Li3SmBi2S6 (space group C2/m) was studied in r²SCAN, where its ΔE(VB1–VB2) equals 0.70 eV.